Task: estimate the r2SCAN result for Ba2ZnSi2O7 in C2/c, No. 15 (temperature: 300 K).
Answer: lattice thermal conductivity (a) 3.5 W/(m K), lattice thermal conductivity (b) 2.8 W/(m K) and lattice thermal conductivity (c) 3.6 W/(m K)

Q: What does r2SCAN+rVV10 give for Mg4TeSe3 in R3m, No. 160 (temperature: 300 K)?
A: The lattice thermal conductivity (a) is 13 W/(m K), the lattice thermal conductivity (b) is 13 W/(m K) and the lattice thermal conductivity (c) is 8.4 W/(m K).